Calculated properties

We ran DFT-PBE on CuFeP (space group P-62m) (at 2 GPa) and found that its V/N is 11.8 Å3/atom.